Calculated properties

Compound & Symmetry & Functional & Result \\
\hline
cubic GaN–AlN alloy (30% AlN, [Mg] = 10^16 cm⁻³) grown at 960 °C and anion share 1 & - & HSE (33% exact exchange) & acceptor energy level 0.570 eV \\
LiNb2CS2 & P-3m1, #164 & r2SCAN meta-GGA & density 5.17 g/cm³; cohesive energy per atom 5.85 eV atom⁻¹; total density of states (TDOS) at E_F 0.224 per eV per atom \\